Task: estimate the PBE result for GdHg (Pm-3m).
Answer: formation energy -0.52 eV/atom